| compound | system | functional | remark | surface stress along the cell's 7.23 Å edge (positive if tensile) [N/m] | surface stress perpendicular to the cell's 7.23 Å edge (positive if tensile) [N/m] | magnitude of the shear surface stress along the cell's 7.23 Å edge [N/m] |
|---|---|---|---|---|---|---|
| isolated HfO2(110) slab of 5 cation layers cleaved from the bulk polar orthorhombic Pmn21 phase | top and bottom surfaces each with 4 H2O added per 47 Å², Miller indices of the 3.4 × 5.1 × 3.8 Å cell | r2SCAN+rVV10 | not checked against measurements | -0.22 | -0.57 | 0.33 |